With HSE06, we obtain for AlGa2PSb2 [P3m1, No. 156] a bulk elastic modulus of 61 GPa. Calculations on alpha-strontium disilicide with PBEsol yield a bulk elastic modulus of 63 GPa. In the lab, it shows a bulk modulus of 50.3 GPa (SrSi2 type). With LDA, we obtain for body-centered cubic vanadium a bulk elastic modulus of 210 GPa. In the lab, it shows a bulk modulus of 157 GPa (shock wave). Calculations on NaCuAl2Se4 [I-4] with PBEsol yield a bulk elastic modulus of 54 GPa.